When the La<sub>Hf</sub>-H<sub>i</sub> associate in m-HfO<sub>2</sub> (charge -2, C1 symmetry, local vibrational mode: the 3rd highest of 3) is calculated with RPBE at r2SCAN's lattice, the harmonic frequency calculated in the 96-atom host supercell with one k-point is 964 cm-1. We ran r2SCAN+rVV10 on a gain peak (mostly the antisymmetric B-H stretch of BH2 bonded to two Ge) in the infrared difference spectrum (after less before, reacting groups only, field normal to the surface, 20 cm-1 line width) of the step B2H6(g) → BH3* + BH3(g) (at two bonded surface atoms (bare Ge and bare Ge)) on otherwise H-saturated Ge(110) surface (simulation cell of 1.4 nm²) (remark: the product may have lower forms) and found that its harmonic frequency ω is 2653 cm-1. We ran r2SCAN+rVV10 on the band of the antisymmetric C-H stretch of CH3 bonded to two Ru (one mode per cell) at the reacting site after the step AlMe3 → AlMe2* + Me* on clean Ru(0001) (simulation cell of 1.0 nm²) (remark: such values missed their lab check in r2SCAN+rVV10; the product may have lower forms) and found that its harmonic frequency ω is 3040 cm-1, its anharmonicity-corrected wavenumber (Morse model) is 2902 cm-1 and its harmonic frequency ω of the deuterated analog (D for H) is 2251 cm-1. When Ga on As's site next to N on As's site in zinc-blende GaAs (space group F-43m) (charge -2, Cs symmetry, local vibrational mode: the highest of 3) is calculated with r²SCAN, the harmonic frequency ω is 482 cm-1, the harmonic frequency calculated in the 64-atom host supercell with one k-point is 488 cm-1 and the ν̃_harm (¹⁴N → ¹⁵N at the defect's N) is 466 cm-1. When the band of the Hf-O stretch of O bonded to C and Hf (the lower in wavenumber of 2 such; one mode per cell) at the reacting site after the step O-H* + Hf(OEt)4 → O-Hf(OEt)3* + EtOH on α-cristobalite SiO2(101) with 4.9 single silanols per nm² (1.6 nm² cell) is calculated with r2SCAN+rVV10 (remark: such values missed their lab check in r2SCAN+rVV10; the product may have lower forms), the harmonic frequency ω is 517 cm-1 and the harmonic frequency ω of the deuterated analog (D for H) is 492 cm-1. When B on Ga's site next to interstitial F in wurtzite GaN (space group P63mc) (charge -1, C3v symmetry, local vibrational mode: the highest of 7, shared by the defect's B and F) is calculated with RPBE at r2SCAN's lattice, the harmonic frequency ω is 1125 cm-1. We ran r2SCAN+rVV10 on the band of the antisymmetric N-H stretch of weakly hydrogen-bonded NH2 bonded to Hf and Si (the lower in wavenumber of 2 such; one mode per cell) at the reacting site after the step N-HfCl2(NH2)* + NH3 → N-HfCl(NH2)2* + HCl (earlier: HfCl4 binds at N-H and loses Cl as HCl, then NH3 replaces the grafted group's Cl with NH2, releasing HCl) on β-Si3N4(0001) with 6.0 NH2 and 6.0 NH per nm² (1.5 nm² cell) (remark: such values missed their lab check in r2SCAN+rVV10; the product may have lower forms) and found that its harmonic frequency ω is 3522 cm-1 and its harmonic frequency ω of the deuterated analog (D for H) is 2586 cm-1. When the band of the antisymmetric Mo-O stretch of O bonded to three Mo (the higher in wavenumber of 2 such; one mode per cell) at the reacting site after the step OMe* → O* + CH3* (earlier: OMe is adsorbed alone) on clean Mo(110) (simulation cell of 1.1 nm²) is calculated with PBEsol (remark: such values missed their lab check in r2SCAN+rVV10; the product may have lower forms), the harmonic frequency ω is 413 cm-1. We ran PBEsol at r2SCAN's lattice on the Mg<sub>Si</sub>-Va<sub>C</sub> associate in 4H-SiC (4H polytype, charge 0, Cs symmetry, local vibrational mode: the highest of 3, mostly of atoms other than the defect's Mg, in a phonon gap) (remark: its lab check passed, but had no case like this) and found that its harmonic frequency ω is 683 cm-1. When the band of the Ti-O stretch of O bonded to Hf and two Ti (mixed with the symmetric Hf-O stretch of O bonded to Hf and two Ti; one mode per cell) at the reacting site after the step HfCl4 → HfCl3* + Cl* on adsorbate-free anatase TiO<sub>2</sub>(101) (simulation cell of 1.2 nm²) is calculated with rev-vdW-DF2 (remark: such values missed their lab check in r2SCAN+rVV10; the product may have lower forms), the harmonic frequency ω is 662 cm-1. When Nb on Mo's site next to O on S's site in 2H-MoS2 (space group P63/mmc) (2H polytype, at the measured lattice, charge -1, Cs symmetry, local vibrational mode: the 3rd highest of 4) is calculated with PBEsol (remark: may lie within the host's longitudinal optical band), the harmonic frequency ω is 480 cm-1. We ran r2SCAN+rVV10 on the band of the Zr-O stretch of O bonded to Hf and Zr (mixed with the symmetric Hf-O stretch of O bonded to Hf and Zr; the higher in wavenumber of 2 such; one mode per cell) at the reacting site after the step O-H* + O-HfCl3* → (O)2HfCl2* + HCl (earlier: HfCl4 binds at O-H and loses Cl as HCl) on hydroxylated monoclinic ZrO<sub>2</sub>(-111) (bridging OH density 4.5 nm⁻²) (simulation cell of 1.3 nm²) (remark: such values missed their lab check in r2SCAN+rVV10; the product may have lower forms) and found that its harmonic frequency ω is 729 cm-1 and its harmonic frequency ω of the deuterated analog (D for H) is 740 cm-1. When the band of the Ir-F stretch of F bonded to Ir (one mode per cell) at the reacting site before the step F* + H* → HF (earlier: HF dissociates at a bond to H) on bare Ir(111) (1.0 nm² cell) is calculated with PBEsol (remark: such values missed their lab check in r2SCAN+rVV10), the harmonic frequency ω is 540 cm-1. When the band of the antisymmetric N-C stretch of CH3 bonded to N (mixed with the rock of CH3 bonded to N; the lower in wavenumber of 2 such; one mode per cell) at the reacting site after the step N-H* + Hf(NMe2)4 → N-Hf(NMe2)3* + HNMe2 on AlN(10-10) passivated with one NH<sub>2</sub> group on every outermost Al and one H atom on every outermost N (simulation cell of 0.9 nm²) is calculated with r2SCAN+rVV10 (remark: noisy force constants; the product may have lower forms), the harmonic frequency ω is 1127 cm-1. When the band of the Si-H stretch of SiH bonded to two Cl and Si (one mode per cell) at the reacting site after the step SiHCl3(g) → SiHCl2* + Cl* (at the two atoms of one dimer (bare Si and bare Si)) on (001) face of silicon (2×1 structure, rest of the surface covered with Cl) (simulation cell of 2.4 nm²) is calculated with PBEsol (remark: the product may have lower forms), the harmonic frequency ω is 2159 cm-1. We ran PBEsol on the band of the Ga-O stretch of OH bonded to Ga (the higher in wavenumber of 2 such; one mode per cell) at the reacting site before the step O-H* + O-AlCl2* → (O)2AlCl* + HCl (earlier: AlCl3 monomer binds at O-H and loses Cl as HCl) on a-InGaZnO<sub>4</sub> (6.9 OH/nm²) (simulation cell of 1.2 nm²) (remark: such values missed their lab check in r2SCAN+rVV10; one small patch, and a learned potential made the glass; other bonds also changed, which the equation doesn't show) and found that its harmonic frequency ω is 661 cm-1. When the band of the O-H stretch of hydrogen-bonded OH bonded to two Al and Ru (the lower in wavenumber of 2 such; one mode per cell) at the reacting site after the step O-H* + Ru(EtCp)2 → O-Ru(EtCp)* + EtCpH on hydroxylated α-Al2O3(0001), with 15.3 bridging OH per nm² (1.4 nm² cell) is calculated with PBEsol (remark: such values missed their lab check in r2SCAN+rVV10; the product may have lower forms), the harmonic frequency ω is 3316 cm-1. When the band of the C-C stretch of CH bonded to two C (mixed with the bend of CH bonded to Al and two C; bend of CH bonded to two C and Ru; the 4th highest in wavenumber of 4 such; one mode per cell) at the reacting site after the step RuCp2 → Ru(C5H5)* + C5H5* on bare Al(111) (1.1 nm² cell) is calculated with PBEsol (remark: such values missed their lab check in r2SCAN+rVV10; the product may have lower forms), the harmonic frequency ω is 996 cm-1. When the band of the antisymmetric Cu-N stretch of N bonded to two C and two Cu (mixed with the skeletal bend at N bonded to two C and two Cu; one mode per cell) at the reacting site after the step SiMe3(NMe2) → SiMe3* + NMe2* on clean Cu(110) (simulation cell of 1.1 nm²) is calculated with PBEsol (remark: such values missed their lab check in r2SCAN+rVV10; the product may have lower forms), the harmonic frequency ω is 379 cm-1. We ran HSE06 at r2SCAN's lattice on the Si<sub>La</sub>-Va<sub>O</sub> associate in A-La<sub>2</sub>O<sub>3</sub> (charge +3, at a 4-fold site of O, 6-fold site of O and a 4-fold site of O, C1 symmetry, local vibrational mode: the 3rd highest of 4, mainly a stretch of O-Si) (remark: its lab check passed, but had no case like this) and found that its harmonic frequency ω is 793 cm-1. When the band of the rock of CH3 bonded to Si (mixed with the antisymmetric Si-C stretch of CH3 bonded to Si; the 3rd highest in wavenumber of 3 such; 2 modes per cell) at the reacting site after the step O-H* + SiMe3(NMe2) → O-SiMe3* + HNMe2 on hydroxylated bixbyite In2O3(111), with 3.4 bridging OH per nm² (1.8 nm² cell) is calculated with rev-vdW-DF2 (remark: such values missed their lab check in r2SCAN+rVV10; the product may have lower forms), the intensity-weighted average harmonic wavenumber is 656 cm-1.